First-principles data

When Sr2NH (P-3m1) is calculated with HSE06 hybrid DFT, the computed minimum vertical band gap is 2.729 eV.
When HfThCl8 (I-4m2) is calculated with CAM-B3LYP+SOC, the computed minimum vertical band gap is 7.674 eV.
We ran M06-2X on Zn4SeTe3 (R3m) and found that its computed minimum vertical band gap is 4.274 eV.
We ran DD-PBE0 on trigonal Hf₂CN₄ (P3̄m1) ([0001] axis strained by +2%, remaining dimensions unchanged) and found that its computed minimum vertical band gap is 3.896 eV.